First-principles data

- NiRhPt₂ intermetallic [Cmmm]: r2SCAN meta-GGA average imaginary part of the interband relative permittivity (800–2500 nm) 57
- Rb₃NaPu₂O₉ (rubidium sodium plutonium oxide) [P3̄m1]: r2SCAN+U absolute local spin moment on Pu including SOC 1.20 μB
- Y₂RhPt₃In₂ intermetallic [P3m1]: r2SCAN meta-GGA Fermi-level density of states 0.41 per eV per atom
- SrHgF₆ (strontium mercury fluoride) [R3̄m]: r2SCAN meta-GGA absolute local spin moment on Hg including SOC 0.51 μB, absolute local spin moment on F including SOC 0.20 μB
- NaVP2Se6 [C2]: r2SCAN+rVV10 magnetization 0.096 T
- WFeSn intermetallic [F4̄3m]: r2SCAN meta-GGA per-atom electron population of the occupied W(5d) states 4.9, barycentre of the filled part of the W 5d band referenced to the valence band edge Ev -2.27 eV, per-atom electron population of the occupied Fe(3d) states 7.0, barycentre of the filled part of the Fe 3d band referenced to the valence band edge Ev -1.57 eV, per-atom electron population of the occupied Sn(5s) states 1.3, barycentre of the filled part of the Sn 5s band referenced to the valence band edge Ev -8.15 eV
- Co₅In intermetallic [Cmmm]: r2SCAN meta-GGA minimum Co–Co interatomic distance 2.37 angstrom, dNN(Co–In) 2.62 angstrom
- TiNb₃Se₆ (titanium niobium selenide) [P6₃22]: r2SCAN meta-GGA dNN(Ti–Se) 2.59 angstrom, dNN(Nb–Se) 2.61 angstrom